Relaxed structures from a DFT study of NH2 adsorbed on Ru(10-15) precovered with 1.8 (EtCp) per nm²

They can include metastable forms and reference structures, such as a clean host or a free molecule. Learned potentials proposed many of the starting structures, and made any amorphous part.

A slab (C21H29NRu100), relaxed in rev-vdW-DF2 with the first 50 atoms held:
151
Lattice="14.2115 0 0 -6.4626 11.9131 0 0 0 25" pbc="T T F"
Ru 7.378 0.919 6
Ru 6.086 3.301 6
Ru 4.793 5.684 6
Ru 3.501 8.067 6
Ru 2.208 10.449 6
Ru 0.273 0.148 6.134
Ru -1.02 2.53 6.134
Ru -2.312 4.913 6.134
Ru -3.605 7.296 6.134
Ru -4.897 9.678 6.134
Ru 4.793 1.058 6.803
Ru 3.501 3.441 6.803
Ru 2.208 5.824 6.803
Ru 0.916 8.206 6.803
Ru -0.377 10.589 6.803
Ru 11.899 0.287 6.937
Ru 10.607 2.67 6.937
Ru 9.314 5.053 6.937
Ru 8.022 7.435 6.937
Ru 6.729 9.818 6.937
Ru 2.208 1.198 7.607
Ru 0.916 3.581 7.607
Ru -0.377 5.963 7.607
Ru -1.669 8.346 7.607
Ru -2.962 10.729 7.607
Ru 9.314 0.427 7.741
Ru 8.022 2.81 7.741
Ru 6.729 5.192 7.741
Ru 5.437 7.575 7.741
Ru 4.144 9.957 7.741
Ru -0.377 1.338 8.411
Ru -1.669 3.72 8.411
Ru -2.962 6.103 8.411
Ru -4.254 8.485 8.411
Ru -5.547 10.868 8.411
Ru 6.729 0.567 8.544
Ru 5.437 2.949 8.544
Ru 4.144 5.332 8.544
Ru 2.852 7.714 8.544
Ru 1.559 10.097 8.544
Ru 11.25 1.477 9.214
Ru 9.957 3.86 9.214
Ru 8.665 6.242 9.214
Ru 7.372 8.625 9.214
Ru 6.08 11.008 9.214
Ru 4.144 0.706 9.348
Ru 2.852 3.089 9.348
Ru 1.559 5.471 9.348
Ru 0.267 7.854 9.348
Ru -1.026 10.237 9.348
Ru 8.668 1.618 10.024
Ru 7.378 4.004 10.013
Ru 6.084 6.388 10.005
Ru 4.793 8.767 10.003
Ru 3.501 11.154 10.013
Ru 1.566 0.849 10.114
Ru 0.28 3.231 10.127
Ru -1.01 5.614 10.116
Ru -2.315 8.002 10.127
Ru -3.608 10.371 10.128
Ru 6.075 1.766 10.771
Ru 4.792 4.149 10.784
Ru 3.505 6.521 10.792
Ru 2.198 8.91 10.794
Ru 0.916 11.292 10.784
Ru 13.174 0.976 10.943
Ru 11.878 3.368 10.949
Ru 10.614 5.747 10.93
Ru 8.006 10.512 10.942
Ru 9.302 8.119 10.963
Ru 3.471 1.887 11.635
Ru 2.19 4.27 11.647
Ru 0.903 6.663 11.624
Ru -0.402 9.03 11.637
Ru -1.718 11.39 11.609
Ru 10.596 1.115 11.723
Ru 9.3 3.505 11.708
Ru 7.995 5.883 11.718
Ru 6.704 8.252 11.713
Ru 5.4 10.649 11.718
Ru 0.867 2.027 12.33
Ru -0.396 4.388 12.327
Ru -1.657 6.811 12.3
Ru -3.006 9.166 12.34
Ru -4.27 11.567 12.313
Ru 7.981 1.272 12.547
Ru 6.677 3.658 12.465
Ru 5.384 6.008 12.476
Ru 4.135 8.413 12.459
Ru 2.827 10.737 12.466
Ru 12.601 2.204 13.084
Ru 11.295 4.595 13.137
Ru 10.018 6.913 13.148
Ru 8.689 9.379 13.145
Ru 5.387 1.396 13.225
Ru 4.173 3.843 13.217
Ru 7.424 11.741 13.152
Ru 2.925 6.141 13.285
Ru 1.583 8.607 13.287
Ru 0.293 10.932 13.258
H 5.175 8.976 14.54
C 8.367 1.01 14.735
H -0.607 7.014 14.74
C 7.477 2.132 14.755
H 7.801 3.173 14.839
N 2.251 7.365 14.838
H 9.446 1.094 14.873
C 10.227 4.57 15.067
C 9.478 5.833 15.058
C -5.069 10.3 15.122
C -5.673 11.646 15.12
C 1.119 11.721 15.093
C 6.134 1.708 15.176
H 9.776 3.594 15.242
H 8.396 5.892 15.176
H 4.216 11.167 15.183
C 6.205 0.245 15.26
C -2.604 4.888 15.334
C 10.416 6.891 15.341
H -1.866 9.083 15.258
C 8.061 9.352 15.252
C 6.823 10.088 15.306
C 7.119 11.491 15.311
H 1.35 0.637 15.352
H 3.319 2.032 15.369
C -2.488 6.313 15.431
H 1.518 6.934 15.41
H -4.033 10.129 15.415
H 2.986 7.722 15.454
C 5.493 9.455 15.508
H 8.13 8.322 15.601
H 12.896 0.352 15.657
H 5.279 3.599 15.693
H -1.829 4.197 15.664
C -1.215 7.056 15.674
H -4.028 7.887 15.705
H 1.551 10.895 15.66
H -1.016 11.564 15.771
C 4.401 10.412 15.964
C 5.299 2.566 16.103
C -1.384 8.518 16.074
H 3.456 9.876 16.134
H 5.609 8.608 16.209
C 3.869 2.072 16.326
H -0.403 8.984 16.251
H -0.628 6.502 16.431
H 3.852 1.064 16.769
H 4.672 10.929 16.897
H 3.326 2.746 17.004
H -1.989 8.624 16.988
H 5.819 2.638 17.079

A slab (C21H29NRu100), relaxed in rev-vdW-DF2 with the first 50 atoms held:
151
Lattice="14.2115 0 0 -6.4626 11.9131 0 0 0 25" pbc="T T F"
Ru 7.378 0.919 6
Ru 6.086 3.301 6
Ru 4.793 5.684 6
Ru 3.501 8.067 6
Ru 2.208 10.449 6
Ru 0.273 0.148 6.134
Ru -1.02 2.53 6.134
Ru -2.312 4.913 6.134
Ru -3.605 7.296 6.134
Ru -4.897 9.678 6.134
Ru 4.793 1.058 6.803
Ru 3.501 3.441 6.803
Ru 2.208 5.824 6.803
Ru 0.916 8.206 6.803
Ru -0.377 10.589 6.803
Ru 11.899 0.287 6.937
Ru 10.607 2.67 6.937
Ru 9.314 5.053 6.937
Ru 8.022 7.435 6.937
Ru 6.729 9.818 6.937
Ru 2.208 1.198 7.607
Ru 0.916 3.581 7.607
Ru -0.377 5.963 7.607
Ru -1.669 8.346 7.607
Ru -2.962 10.729 7.607
Ru 9.314 0.427 7.741
Ru 8.022 2.81 7.741
Ru 6.729 5.192 7.741
Ru 5.437 7.575 7.741
Ru 4.144 9.957 7.741
Ru -0.377 1.338 8.411
Ru -1.669 3.72 8.411
Ru -2.962 6.103 8.411
Ru -4.254 8.485 8.411
Ru -5.547 10.868 8.411
Ru 6.729 0.567 8.544
Ru 5.437 2.949 8.544
Ru 4.144 5.332 8.544
Ru 2.852 7.714 8.544
Ru 1.559 10.097 8.544
Ru 11.25 1.477 9.214
Ru 9.957 3.86 9.214
Ru 8.665 6.242 9.214
Ru 7.372 8.625 9.214
Ru 6.08 11.008 9.214
Ru 4.144 0.706 9.348
Ru 2.852 3.089 9.348
Ru 1.559 5.471 9.348
Ru 0.267 7.854 9.348
Ru -1.026 10.237 9.348
Ru 8.67 1.619 10.01
Ru 7.373 3.999 10.019
Ru 6.084 6.385 10.008
Ru 4.792 8.772 10.011
Ru 3.505 11.149 10.009
Ru 1.565 0.848 10.127
Ru 0.275 3.227 10.117
Ru -1.016 5.621 10.13
Ru -2.307 7.996 10.131
Ru -3.604 10.381 10.114
Ru 6.085 1.753 10.775
Ru 4.793 4.145 10.782
Ru 3.496 6.518 10.794
Ru 2.205 8.913 10.794
Ru 0.919 11.29 10.785
Ru 11.898 3.371 10.929
Ru 9.307 8.13 10.932
Ru 8.009 10.5 10.948
Ru 13.173 0.991 10.966
Ru 10.592 5.743 10.955
Ru 3.446 1.88 11.605
Ru 2.182 4.271 11.635
Ru 0.902 6.651 11.62
Ru -0.396 9.039 11.648
Ru -1.695 11.422 11.635
Ru 10.582 1.116 11.721
Ru 9.296 3.509 11.697
Ru 8.003 5.878 11.702
Ru 6.691 8.256 11.724
Ru 5.41 10.647 11.728
Ru 0.888 2.003 12.335
Ru -0.369 4.421 12.304
Ru -1.698 6.791 12.335
Ru -2.971 9.195 12.312
Ru -4.294 11.572 12.324
Ru 7.998 1.222 12.461
Ru 5.364 6.051 12.468
Ru 4.128 8.407 12.456
Ru 2.805 10.76 12.478
Ru 6.721 3.624 12.554
Ru 11.308 4.547 13.129
Ru 10.003 7.032 13.137
Ru 7.426 11.735 13.093
Ru 5.419 1.38 13.233
Ru 12.576 2.219 13.165
Ru 8.713 9.352 13.154
Ru 0.329 10.938 13.215
Ru 4.151 3.812 13.25
Ru 2.91 6.153 13.287
Ru 1.564 8.637 13.288
C 7.192 2.87 14.737
C 6.64 4.191 14.735
H 8.256 2.651 14.837
N 2.142 7.345 14.823
H 0.641 4.617 14.922
H 7.229 5.099 14.861
H 10.47 1.439 15.015
C 11.156 2.286 15.007
C 10.736 3.691 15.039
H 5.651 9.833 14.984
C 5.21 4.091 15.096
C 9.21 7.132 15.135
H 7.007 7.645 15.069
C -3.851 8.005 15.132
C 8.036 8.004 15.072
C -4.358 9.392 15.137
C 6.162 1.895 15.15
H 1.368 2.237 15.197
C 4.921 2.67 15.245
H 7.701 11.413 15.197
H 9.722 4.009 15.283
C -2.284 4.478 15.252
H 1.355 6.932 15.335
C 8.421 9.367 15.298
C 12.547 2.223 15.361
C -1.162 3.56 15.378
H -3.732 10.258 15.35
H -1.391 11.193 15.421
H 2.81 7.737 15.491
H -2.855 7.754 15.497
H -2.246 5.493 15.648
H 9.177 6.126 15.559
H 7.398 0.235 15.69
H 13.084 1.35 15.723
C 0.22 4.003 15.747
H 4.707 4.867 15.68
H 4.037 2.292 15.757
C 7.558 10.483 15.826
C 6.074 10.148 15.952
C 6.514 0.767 16.098
C 1.198 2.883 16.076
H 5.504 11.024 16.295
H 2.168 3.306 16.376
C -1.072 11.677 16.361
H 0.127 4.692 16.61
H 5.922 9.337 16.682
H 4.506 0.251 16.804
H 7.959 10.8 16.808
H 0.831 2.254 16.903
H 6.841 1.21 17.061
H -0.739 10.891 17.054

A slab (C21H29NRu100), relaxed in rev-vdW-DF2 with the first 50 atoms held:
151
Lattice="14.2115 0 0 -6.4626 11.9131 0 0 0 25" pbc="T T F"
Ru 7.378 0.919 6
Ru 6.086 3.301 6
Ru 4.793 5.684 6
Ru 3.501 8.067 6
Ru 2.208 10.449 6
Ru 0.273 0.148 6.134
Ru -1.02 2.53 6.134
Ru -2.312 4.913 6.134
Ru -3.605 7.296 6.134
Ru -4.897 9.678 6.134
Ru 4.793 1.058 6.803
Ru 3.501 3.441 6.803
Ru 2.208 5.824 6.803
Ru 0.916 8.206 6.803
Ru -0.377 10.589 6.803
Ru 11.899 0.287 6.937
Ru 10.607 2.67 6.937
Ru 9.314 5.053 6.937
Ru 8.022 7.435 6.937
Ru 6.729 9.818 6.937
Ru 2.208 1.198 7.607
Ru 0.916 3.581 7.607
Ru -0.377 5.963 7.607
Ru -1.669 8.346 7.607
Ru -2.962 10.729 7.607
Ru 9.314 0.427 7.741
Ru 8.022 2.81 7.741
Ru 6.729 5.192 7.741
Ru 5.437 7.575 7.741
Ru 4.144 9.957 7.741
Ru -0.377 1.338 8.411
Ru -1.669 3.72 8.411
Ru -2.962 6.103 8.411
Ru -4.254 8.485 8.411
Ru -5.547 10.868 8.411
Ru 6.729 0.567 8.544
Ru 5.437 2.949 8.544
Ru 4.144 5.332 8.544
Ru 2.852 7.714 8.544
Ru 1.559 10.097 8.544
Ru 11.25 1.477 9.214
Ru 9.957 3.86 9.214
Ru 8.665 6.242 9.214
Ru 7.372 8.625 9.214
Ru 6.08 11.008 9.214
Ru 4.144 0.706 9.348
Ru 2.852 3.089 9.348
Ru 1.559 5.471 9.348
Ru 0.267 7.854 9.348
Ru -1.026 10.237 9.348
Ru 8.671 1.623 10.002
Ru 7.378 4.001 10.008
Ru 6.085 6.387 10.013
Ru 4.791 8.768 10.025
Ru 3.503 11.15 10.013
Ru 1.572 0.857 10.128
Ru 0.273 3.231 10.115
Ru -1.026 5.617 10.129
Ru -2.308 7.992 10.127
Ru -3.6 10.383 10.113
Ru 6.086 1.757 10.793
Ru 4.786 4.145 10.791
Ru 3.502 6.52 10.761
Ru 2.205 8.905 10.791
Ru 0.914 11.296 10.785
Ru 13.173 0.982 10.943
Ru 11.89 3.36 10.941
Ru 9.312 8.146 10.931
Ru 10.583 5.746 10.961
Ru 8.007 10.503 10.954
Ru 3.483 1.896 11.618
Ru 2.179 4.259 11.628
Ru 0.866 6.646 11.614
Ru -0.399 9.027 11.647
Ru -1.688 11.429 11.649
Ru 10.58 1.113 11.718
Ru 9.279 3.501 11.717
Ru 7.983 5.875 11.723
Ru 6.718 8.267 11.711
Ru 5.423 10.656 11.722
Ru 0.887 2.007 12.326
Ru -0.393 4.414 12.315
Ru -1.71 6.789 12.336
Ru -2.954 9.191 12.307
Ru -4.293 11.582 12.324
Ru 7.969 1.249 12.48
Ru 6.709 3.648 12.455
Ru 5.405 5.964 12.475
Ru 4.107 8.403 12.54
Ru 2.8 10.805 12.456
Ru 12.604 2.212 13.149
Ru 9.963 7.016 13.134
Ru 8.715 9.354 13.148
Ru 7.426 11.748 13.085
Ru 11.309 4.565 13.15
Ru 2.813 6.144 13.22
Ru 0.295 10.981 13.217
Ru 5.508 1.376 13.288
Ru 4.15 3.839 13.281
Ru 1.566 8.602 13.289
H 9.284 1.538 14.65
C 4.132 8.906 14.704
N 4.746 2.571 14.821
C 4.47 7.513 14.78
H -2.057 9.747 14.835
H 4.862 9.709 14.838
H 5.485 7.117 14.853
C 8.857 7.138 15.043
C 8.031 8.353 15.04
C -1.062 3.19 15.094
C -1.772 4.485 15.091
C 2.711 9.059 15.124
H 8.153 3.669 15.235
H 8.447 6.146 15.237
C 3.301 6.749 15.192
H 6.951 8.359 15.154
H -3.523 11.778 15.169
H 3.967 2.143 15.332
C 12.163 2.157 15.3
H -0.002 3.098 15.328
C 11.039 4.206 15.3
H -1.276 5.427 15.327
C -3.989 7.559 15.265
C 2.208 7.715 15.32
C 10.867 2.784 15.35
C -3.987 9.005 15.383
C 8.878 9.47 15.358
H 0.26 10.622 15.428
H 2.71 11.168 15.441
H 5.426 2.945 15.488
C 9.582 2.071 15.588
H 12.355 1.147 15.665
H 10.29 4.906 15.662
H -3.176 6.954 15.666
C -2.766 9.811 15.691
H -5.659 10.456 15.687
H 3.378 5.844 15.8
H 1.284 7.479 15.852
C 8.42 2.953 16.032
C 2.354 10.264 15.966
C -3.03 11.275 16.02
H 7.535 2.327 16.225
H -2.082 11.797 16.215
H 9.763 1.265 16.323
C 0.888 10.438 16.332
H -2.237 9.315 16.527
H 0.47 9.546 16.823
H 2.946 10.197 16.903
H -3.674 11.38 16.907
H 8.655 3.514 16.95
H 0.745 11.303 16.998

A slab (C21H29NRu100), relaxed in rev-vdW-DF2 with the first 50 atoms held:
151
Lattice="14.2115 0 0 -6.4626 11.9131 0 0 0 25" pbc="T T F"
Ru 7.378 0.919 6
Ru 6.086 3.301 6
Ru 4.793 5.684 6
Ru 3.501 8.067 6
Ru 2.208 10.449 6
Ru 0.273 0.148 6.134
Ru -1.02 2.53 6.134
Ru -2.312 4.913 6.134
Ru -3.605 7.296 6.134
Ru -4.897 9.678 6.134
Ru 4.793 1.058 6.803
Ru 3.501 3.441 6.803
Ru 2.208 5.824 6.803
Ru 0.916 8.206 6.803
Ru -0.377 10.589 6.803
Ru 11.899 0.287 6.937
Ru 10.607 2.67 6.937
Ru 9.314 5.053 6.937
Ru 8.022 7.435 6.937
Ru 6.729 9.818 6.937
Ru 2.208 1.198 7.607
Ru 0.916 3.581 7.607
Ru -0.377 5.963 7.607
Ru -1.669 8.346 7.607
Ru -2.962 10.729 7.607
Ru 9.314 0.427 7.741
Ru 8.022 2.81 7.741
Ru 6.729 5.192 7.741
Ru 5.437 7.575 7.741
Ru 4.144 9.957 7.741
Ru -0.377 1.338 8.411
Ru -1.669 3.72 8.411
Ru -2.962 6.103 8.411
Ru -4.254 8.485 8.411
Ru -5.547 10.868 8.411
Ru 6.729 0.567 8.544
Ru 5.437 2.949 8.544
Ru 4.144 5.332 8.544
Ru 2.852 7.714 8.544
Ru 1.559 10.097 8.544
Ru 11.25 1.477 9.214
Ru 9.957 3.86 9.214
Ru 8.665 6.242 9.214
Ru 7.372 8.625 9.214
Ru 6.08 11.008 9.214
Ru 4.144 0.706 9.348
Ru 2.852 3.089 9.348
Ru 1.559 5.471 9.348
Ru 0.267 7.854 9.348
Ru -1.026 10.237 9.348
Ru 8.668 1.622 10.024
Ru 7.38 4.002 10.013
Ru 6.085 6.387 10.008
Ru 4.791 8.765 10.005
Ru 3.499 11.152 10.009
Ru 1.567 0.843 10.129
Ru 0.279 3.232 10.114
Ru -1.012 5.617 10.128
Ru -2.307 7.993 10.115
Ru -3.61 10.383 10.128
Ru 6.076 1.769 10.768
Ru 4.791 4.15 10.787
Ru 3.5 6.521 10.796
Ru 2.2 8.91 10.794
Ru 0.914 11.29 10.787
Ru 13.182 0.991 10.94
Ru 9.321 8.13 10.922
Ru 11.888 3.352 10.954
Ru 10.587 5.75 10.953
Ru 8.003 10.503 10.959
Ru 3.473 1.881 11.631
Ru 0.901 6.665 11.616
Ru -0.4 9.03 11.642
Ru -1.717 11.391 11.614
Ru 10.585 1.117 11.703
Ru 9.312 3.508 11.718
Ru 2.192 4.277 11.651
Ru 7.996 5.878 11.722
Ru 6.696 8.262 11.714
Ru 5.406 10.633 11.715
Ru 0.911 2.043 12.312
Ru -0.41 4.413 12.321
Ru -1.69 6.771 12.329
Ru -2.963 9.184 12.308
Ru -4.298 11.544 12.341
Ru 7.98 1.277 12.533
Ru 6.68 3.66 12.467
Ru 5.375 6.009 12.482
Ru 4.128 8.412 12.457
Ru 2.832 10.726 12.468
Ru 11.315 4.589 13.089
Ru 9.983 6.963 13.146
Ru 8.704 9.283 13.129
Ru 7.426 11.775 13.139
Ru 5.387 1.39 13.227
Ru 12.621 2.215 13.173
Ru 4.173 3.837 13.219
Ru 2.932 6.129 13.294
Ru 1.572 8.619 13.285
Ru 0.309 10.942 13.269
C 8.379 1.093 14.71
H 9.446 1.25 14.848
C 7.438 2.174 14.753
H 7.735 3.225 14.834
N 2.119 7.304 14.81
H -2.202 9.693 14.905
H 10.998 0.039 14.964
C 11.977 0.507 15.045
H 8.069 6.007 15.029
C 8.669 6.915 14.988
C 8.091 8.263 14.996
H -1.212 7.392 15.142
H 7.023 8.442 15.129
C 1.198 11.768 15.081
C 0.058 0.724 15.187
C 6.126 1.684 15.188
H 1.09 3.463 15.17
H -0.986 4.902 15.182
C 6.739 11.667 15.16
C 6.271 0.225 15.276
C 12.237 1.899 15.279
C -0.543 2.072 15.264
H 1.321 6.867 15.285
C 9.163 9.185 15.284
H 3.312 1.771 15.407
C 10.057 7.023 15.357
C -3.829 8.413 15.416
H 1.076 0.539 15.533
H 2.786 7.642 15.508
H 6.775 10.63 15.489
H 11.499 2.623 15.626
H 1.685 10.953 15.621
H 5.138 3.518 15.683
H 10.703 6.218 15.703
C -2.503 9.026 15.742
H -5.143 10.189 15.697
C 0.24 3.225 15.836
H -0.912 11.514 15.805
C -1.383 8.034 16.024
C 5.242 2.496 16.11
C -0.562 4.489 16.117
H -0.442 8.566 16.234
C 3.857 1.898 16.358
H 0.081 5.262 16.566
H -2.65 9.702 16.607
H 3.924 0.913 16.847
H 0.693 2.87 16.783
H -1.39 4.3 16.818
H -1.618 7.389 16.885
H 3.262 2.554 17.009
H 5.764 2.627 17.079
